Simulation summary

amorphous HfO2 with 6.7 OH per nm², reaction O-H* + HfCl4 → O-HfCl3* + HCl at a full inhibitor layer of aniline (bound by aniline + OH* → C6H6N* + H2O; 4.2 per nm²), 1.19 nm² cell / r²SCAN+rVV10 (remark: not checked against measurements; one patch of a glass that a learned potential made) / apparent activation energy relative to the separated reactants: 0.55 eV / surface reaction barrier starting from the adsorbed state: 1.16 eV / change in transition-state energy due to the inhibitor (inhibited − uninhibited, most favorable site on each): 2.19 eV / ΔEr for forming the adsorbed products from the non-interacting reactants: -0.69 eV / overall energy change of reaction from isolated reactants to isolated products: -0.42 eV
hydrogenated amorphous SiC with 42 atomic percent hydrogen (simulated as Si₄₀C₄₄H₆₀), reaction Si-H + H2 → Si-H + H2 of one molecule with one Si-H bond, for a single site chosen for its low-energy transition state, bond length 1.47 Å, the Si under attack bound to 1 H and 3 C and the departing H to 1 Si / r²SCAN+rVV10 (remark: barely checked against measurements; the glass is a bond-switching model; other bonds change too; probably about 0.2 eV too low, to judge by coupled cluster on molecules) / ETS (vs. free gas + empty glass): 2.30 eV / activation barrier ΔE‡ referenced to the molecule's most stable precursor state at the bond: 2.30 eV